Calculated properties

## amorphous SiO2 with 4.1 Si-CH3 per nm², C atom (in a molecule with no bond to the surface; bonded to 2 H, C and P) of intact adsorbed BuPO3H2, coverage 0.69 per nm²
HSE06 ΔSCF on r2SCAN+rVV10 geometries results
remark: not checked against measurements; one small patch, and a learned potential made the glass
core-level C 1s binding-energy shift (relative to C bonded to 2 H, C and P in gaseous BuPO3H2): -1.08 eV

## bare W(110), C atom (in C4H10Ga; bonded to 2 H, C and Ga) of reacted GaEt3 (split into C4H10Ga (on W) and C2H5 (on W)), coverage 0.88 per nm²
RPBE ΔSCF on r2SCAN+rVV10 geometries results
remark: not checked against measurements; other products may be lower
core-level C 1s binding-energy shift (relative to C bonded to 2 H, C and Ga in gaseous GaEt3, after adding the adsorbate-free surface's work function): -1.07 eV

## clean β-Si3N4(0001) slab, C atom (bonded to H and 2 C, and to Si of the surface) of intact adsorbed acetylacetone (enol), coverage 0.67 per nm²
HSE06 ΔSCF on r2SCAN+rVV10 geometries results
remark: not checked against measurements; the surface is metastable, as it has a lower form; at best metastable, as a reacted form is lower
C 1s binding energy shift relative to C bonded to H and 2 C in gas-phase acetylacetone: 0.86 eV

## pristine Cu(111), C atom (bonded to H, N and C; one of 2 alike) of intact adsorbed pyridine, coverage 1.14 per nm²
r2SCAN ΔSCF on r2SCAN+rVV10 geometries results
remark: not checked against measurements
core-level C 1s binding-energy shift (relative to C bonded to H, N and C in gaseous pyridine, after adding the adsorbate-free surface's work function): -1.15 eV
initial-state part of the C 1s shift (relative to C bonded to H, N and C in gaseous pyridine, after adding the adsorbate-free surface's work function): 1.75 eV
final-state (screening) part of the C 1s shift (relative to C bonded to H, N and C in gaseous pyridine, after adding the adsorbate-free surface's work function): -2.90 eV

## clean NiAl(110) slab, C atom (bonded to O and Ni; one of 2 alike) of intact adsorbed Ni(CO)4, coverage 1.08 per nm²
RPBE ΔSCF on r2SCAN+rVV10 geometries results
remark: not checked against measurements; partly dissociated, with a bond stretched by over 18%; at best metastable, as a reacted form is lower
XPS chemical shift of C 1s vs. C bonded to O and Ni in the free Ni(CO)4 molecule, corrected by adding the adsorbate-free surface's work function: -2.78 eV

## amorphous InGaZnO4 bearing 6.9 OH groups per square nanometer, C atom (bonded to 2 H, C and S) of intact adsorbed EtSH, coverage 0.86 per nm²
PBEsol ΔSCF on r2SCAN+rVV10 geometries results
remark: not checked against measurements; one small patch, and a learned potential made the glass; the surface is metastable, as it has a lower form
core-level C 1s binding-energy shift (relative to C bonded to 2 H, C and S in gaseous EtSH): -0.88 eV

## clean AlN(10-10) slab, C atom (in CH3Ga; bonded to 3 H and Ga) of reacted GaMe3 (split into CH3Ga (on Al and N) and 2 × CH3 (on Al)), coverage 1.08 per nm²
r2SCAN ΔSCF on r2SCAN+rVV10 geometries results
remark: not checked against measurements; other products may be lower
C 1s XPS chemical shift vs. gas-phase Ga(CH3)3 (C bonded to 3 H and Ga): -0.07 eV
initial-state part of the C 1s shift (relative to C bonded to 3 H and Ga in gaseous GaMe3): 1.24 eV
final-state (screening) part of the C 1s shift (relative to C bonded to 3 H and Ga in gaseous GaMe3): -1.31 eV

## amorphous Al2O3 bearing 7.2 OH groups per square nanometer, C atom (bonded to 3 H and C) of intact adsorbed EtOH, coverage 0.90 per nm²
r2SCAN ΔSCF on r2SCAN+rVV10 geometries results
remark: not checked against measurements; one small patch, and a learned potential made the glass; the surface is metastable, as it has a lower form
core-level C 1s binding-energy shift (relative to C bonded to 3 H and C in gaseous EtOH): -0.07 eV
initial-state part of the C 1s shift (relative to C bonded to 3 H and C in gaseous EtOH): 0.89 eV
final-state (screening) part of the C 1s shift (relative to C bonded to 3 H and C in gaseous EtOH): -0.96 eV

## Si-terminated bare CoSi2(111) surface (outermost trilayer Si-Co-Si), C atom (in C2H6N; bonded to 3 H and N; one of 2 alike) of reacted Ta(NMe2)5 (split into C8H24N4Ta (on Co and Si) and C2H6N (on Si)), coverage 0.91 per nm²
PBEsol ΔSCF on r2SCAN+rVV10 geometries results
remark: not checked against measurements; other products may be lower
C 1s core-level shift (CLS) referenced to C bonded to 3 H and N in a free Ta(NMe2)5 molecule, with the adsorbate-free substrate's work function added: -0.13 eV

## bare monoclinic HfO2(-111), C atom (bonded to 2 H, C and Zn) of intact adsorbed ZnEt2, coverage 0.76 per nm²
PBEsol ΔSCF on r2SCAN+rVV10 geometries results
remark: not checked against measurements
core-level C 1s binding-energy shift (relative to C bonded to 2 H, C and Zn in gaseous ZnEt2): -0.63 eV

## clean NiSi(010) surface (indexed in Pnma with b as the shortest axis), C atom (bonded to 3 H and N; one of 3 alike) of intact adsorbed AlH3(NMe3), coverage 0.89 per nm²
PBEsol ΔSCF on r2SCAN+rVV10 geometries results
remark: not checked against measurements; the thin slab distorts; the surface is metastable, as it has a lower form; at best metastable, as a reacted form is lower; the hole is probably overscreened in this small cell
core-level C 1s binding-energy shift (relative to C bonded to 3 H and N in gaseous AlH3(NMe3), after adding the adsorbate-free surface's work function): 0.01 eV

## Ir(111), with a quarter layer of O in fcc hollows (2×2), C atom (in C2H5; bonded to 3 H and C; one of 2 alike) of reacted GaEt3 (split into C2H5Ga (on Ir and O), C2H5 (on O) and C2H5 (on Ir)), coverage 0.98 per nm²
r2SCAN ΔSCF on r2SCAN+rVV10 geometries results
remark: not checked against measurements; other products may be lower
C 1s binding energy plus adsorbate-free surface work function, minus the 1s binding energy of C bonded to 3 H and C in gaseous triethylgallium: -1.15 eV
initial-state part of the C 1s shift (relative to C bonded to 3 H and C in gaseous GaEt3, after adding the adsorbate-free surface's work function): 1.04 eV
final-state (screening) part of the C 1s shift (relative to C bonded to 3 H and C in gaseous GaEt3, after adding the adsorbate-free surface's work function): -2.19 eV